Computed values

At the r²SCAN level, AgRh2S4 [Fd-3m, #227] shows a permittivity at 633 nm (ε1) of 11 and a permittivity at 633 nm (ε2) of 9.7. According to r2SCAN+U, RbCr3F9 [P6/mmm] has a permittivity at 633 nm (ε1) of 1.1 and a permittivity at 633 nm (ε2) of 0.12. At the r²SCAN level, SrPdPt2Si2 [P-3m1, #164] shows a permittivity at 633 nm (ε1) of -2.8 and a permittivity at 633 nm (ε2) of 9.5. According to r²SCAN, CaPd2Zn3 [P6/mmm] has a permittivity at 633 nm (ε1) of -15 and a permittivity at 633 nm (ε2) of 9.4. According to r²SCAN, Y2ZrPd9 [P4/mmm] has a permittivity at 633 nm (ε1) of 27 and a permittivity at 633 nm (ε2) of 27. According to r²SCAN, YGa2 [I41/amd, #141] has a permittivity at 633 nm (ε1) of 4.8 and a permittivity at 633 nm (ε2) of 13. According to r²SCAN, Ti3Nb3Ge4 [Amm2, #38] has a permittivity at 633 nm (ε1) of 4.0 and a permittivity at 633 nm (ε2) of 19. At the r²SCAN level, YAu2Zn4 [P42/mnm] shows a permittivity at 633 nm (ε1) of -8.8 and a permittivity at 633 nm (ε2) of 21. At the r²SCAN level, Rh3PtGe2 [Pmc21, #26] shows a permittivity at 633 nm (ε1) of -0.70 and a permittivity at 633 nm (ε2) of 22. At the r²SCAN level, Ta2Ru5GaB2 [P4/mbm, #127] shows a permittivity at 633 nm (ε1) of 18 and a permittivity at 633 nm (ε2) of 23. At the r²SCAN level, Y5As4Se [Immm] shows a permittivity at 633 nm (ε1) of 9.6 and a permittivity at 633 nm (ε2) of 5.8. At the r²SCAN level, Sc2Zn2Al [P4/mbm] shows a permittivity at 633 nm (ε1) of -4.8 and a permittivity at 633 nm (ε2) of 18.